Calculated properties

* h-boron nitride, Pt_B: DD-RSH-CAM nearest-neighbor Pt-N distance (charge state +1) 1.90 Å, displacement of Pt from the lattice site in charge state +1 1.14 Å, nearest-neighbor Pt-N distance (charge state 0) 1.92 Å, displacement of Pt from the lattice site in charge state 0 1.24 Å, nearest-neighbor Pt-N distance (charge state -1) 2.00 Å, displacement of Pt from the lattice site in charge state -1 1.28 Å
* sinoite (disilicon dinitride oxide), Pt_i: DD-RSH-CAM nearest-neighbor Pt-N distance (charge state +2) 2.06 Å, nearest-neighbor Pt-N distance (charge state +1) 2.29 Å, nearest-neighbor Pt-N distance (charge state 0) 2.24 Å, nearest-neighbor Pt-Si distance (charge state -2) 2.39 Å, nearest-neighbor Pt-Si distance (charge state -4) 2.41 Å